DFT results

Q: What does DFT (PBEsol) give for PtAgCu (I4mm)?
A: The near-Fermi-level density of states (DOS, window half-width ≈ 0.2 eV) is 0.396 states/eV per atom, the G_VRH is 57.95 GPa, the Hill Young's modulus E_H is 157.1 GPa, the elastic constant C11 is 278.6 GPa, the elastic constant C12 is 114.9 GPa and the elastic constant C13 is 162.3 GPa.

Task: estimate the WC result for SrZn2AlSi (I4mm).
Answer: near-Fermi-level density of states (DOS, window half-width ≈ 0.2 eV) 0.238 states/eV per atom

Task: estimate the DFT (PBEsol) result for PtNiCu2 (P4/mmm).
Answer: near-Fermi-level density of states (DOS, window half-width ≈ 0.2 eV) 1.249 states/eV per atom, G_VRH 69.72 GPa, Hill Young's modulus E_H 188.6 GPa, elastic constant C11 268.7 GPa, elastic constant C12 189.6 GPa and elastic constant C13 184.7 GPa

Task: estimate the HSE06 hybrid DFT result for SrYZn (P4/nmm).
Answer: near-Fermi-level density of states (DOS, window half-width ≈ 0.2 eV) 0.832 states/eV per atom

Q: What does r2SCAN+D3(BJ)+SOC give for Ga3AlN2As2 (Cm)?
A: The near-Fermi-level density of states (DOS, window half-width ≈ 0.2 eV) is 0.037 states/eV per atom.

Task: estimate the HSE06 hybrid DFT result for TaRhCoZn (I-4m2).
Answer: near-Fermi-level density of states (DOS, window half-width ≈ 0.2 eV) 0.249 states/eV per atom, average v_F 7.064 10⁵ m/s, G_VRH 102.0 GPa, Hill Young's modulus E_H 266.7 GPa, elastic constant C11 314.5 GPa and elastic constant C12 168.4 GPa

Q: What does optB88-vdW give for CaCu4As2 (R-3m)?
A: The near-Fermi-level density of states (DOS, window half-width ≈ 0.2 eV) is 0.202 states/eV per atom.

Task: estimate the LAK result for Nb2Ni (I4/mcm).
Answer: near-Fermi-level density of states (DOS, window half-width ≈ 0.2 eV) 1.040 states/eV per atom